compound  space group  system  functional  CQ(¹⁴N) [MHz]  Voronoi atomic spin population ρ [electrons]
wurtzite AlN  P63mc  Zn on Al's site next to interstitial H, charge +1, spin 1/2, about Cs symmetry, nucleus: N with 3 Al at 1.86 to 1.90 Å and 1 Zn at 1.89 Å, 3.35 Å from the atom with the most spin, mean of 2 alike  r2SCAN on HSE06 geometries  1.46  0.115